Calculated properties

According to TASK on r2SCAN geometries, rhombohedral InGaZnO4 (R3m) with Hf substituting for 11.1% of the In (1.4×10²¹ dopants per cm³) (crystal with Ga and Zn in separate layers, periodic array of neutral dopants, at the undoped r2SCAN lattice, site symmetry m, no spin-orbit coupling) (remark: the same calculation in HSE06 missed its lab check; another form is close in energy, and other methods may prefer it) has an optical effective mass along c (undoped host with as many electrons in rigid bands) of 0.557 m_e and an optical effective mass perpendicular to c (undoped host with as many electrons in rigid bands) of 0.444 m_e.

According to TASK on r2SCAN geometries, rhombohedral InGaZnO4 (R3m) with Y substituting for 25% of the Zn (3.1×10²¹ dopants per cm³) (crystal with Ga and Zn in separate layers, periodic array of neutral dopants, at the undoped r2SCAN lattice, no spin-orbit coupling) (remark: the same calculation in HSE06 missed its lab check) has an optical effective mass along c (undoped host with as many electrons in rigid bands) of 1.07 m_e and an optical effective mass perpendicular to c (undoped host with as many electrons in rigid bands) of 0.549 m_e.

According to r2SCAN, heavily phosphorus-doped Si3Ge (P-4m2, doping concentration 3.8 × 10²⁰ cm⁻³, 3.12% of the Ge sublattice) (ordered alloy, periodic array of neutral dopants, at the undoped r2SCAN lattice, no spin-orbit coupling) (remark: the same calculation in HSE06 missed its lab check) has an optical effective mass along c (undoped host with as many electrons in rigid bands) of 0.362 m_e and an optical effective mass perpendicular to c (undoped host with as many electrons in rigid bands) of 0.479 m_e.

According to TASK on r2SCAN geometries, SiC (polytype 4H, P63mc) with 3.8×10²⁰ cm⁻³ of B impurities at 0.781% occupancy of the Si sublattice (periodic array of neutral dopants, site beside 4 C (hexagonal), at the undoped r2SCAN lattice, site symmetry 3m, no spin-orbit coupling) (remark: the same calculation in HSE06 missed its lab check; another form is close in energy, and other methods may prefer it) has an optical effective mass along c (undoped host with as many holes in rigid bands) of 1.13 m_e and an optical effective mass perpendicular to c (undoped host with as many holes in rigid bands) of 1.14 m_e.

According to r2SCAN, Mg-doped GaN (P63mc, 1.39% of Ga sites substituted, 6.1×10²⁰ cm⁻³) (periodic array of neutral dopants, at the undoped r2SCAN lattice, no spin-orbit coupling) (remark: the same calculation in HSE06 missed its lab check) has an optical effective mass along c (undoped host with as many holes in rigid bands) of 1.53 m_e and an optical effective mass perpendicular to c (undoped host with as many holes in rigid bands) of 1.45 m_e.

According to TASK on r2SCAN geometries, R3m-structured InGaZnO4 with 7.7×10²⁰ F atoms per cubic centimeter in place of 1.56% of its O atoms (crystal with Ga and Zn in separate layers, periodic array of neutral dopants, site beside 1 Ga and 3 Zn, at the undoped r2SCAN lattice, site symmetry 3m, no spin-orbit coupling) (remark: the same calculation in HSE06 missed its lab check; another form is close in energy, and other methods may prefer it) has an optical effective mass along c (undoped host with as many electrons in rigid bands) of 0.414 m_e and an optical effective mass perpendicular to c (undoped host with as many electrons in rigid bands) of 0.396 m_e.

According to LAK on r2SCAN+rVV10 geometries, 2H-phase WS2 (P63/mmc) with 12.5% substitution of Ta for W (dopant density 2.3×10²¹ cm⁻³) (bulk layered crystal, periodic array of neutral dopants, at the undoped r2SCAN+rVV10 lattice, no spin-orbit coupling) (remark: the same calculation in HSE06 missed its lab check) has an optical effective mass along c (undoped host with as many holes in rigid bands) of 1.09 m_e and an optical effective mass perpendicular to c (undoped host with as many holes in rigid bands) of 0.764 m_e.

According to LAK on r2SCAN geometries, Si3Ge (P-4m2) with In on 2.08% of the Ge sites (2.5×10²⁰ cm⁻³) (ordered alloy, periodic array of neutral dopants, at the undoped r2SCAN lattice, no spin-orbit coupling) (remark: the same calculation in HSE06 missed its lab check) has an optical effective mass along c (undoped host with as many holes in rigid bands) of 0.330 m_e and an optical effective mass perpendicular to c (undoped host with as many holes in rigid bands) of 0.332 m_e.